First-principles data

* amorphous SiO2 slab bearing 4.1 OH per square nanometer of surface, band of the Si-O stretch of O bonded to two Si (mixed with the O-Si stretch of SiH3 bonded to O; one mode per cell) at the reacting site after the step O-H* + SiH3(NiPr2) → O-SiH3* + HNiPr2, cell covering 1.5 square nanometres: DFT (PBEsol) (remark: such values missed their lab check in r2SCAN+rVV10; one small patch, and a learned potential made the glass; the product may have lower forms) harmonic normal-mode frequency 1101 cm⁻¹
* Si(111), with one H on each top Si atom, band of the bend of SiH bonded to three Si (8 modes per cell) at the reacting site after the step Si-H* + Hf(NEtMe)4 → Si-Hf(NEtMe)3* + HNEtMe, 1.2 nm² cell: rev-vdW-DF2 (remark: the product may have lower forms) intensity-weighted harmonic frequency ΣI_iω_i/ΣI_i 602 cm⁻¹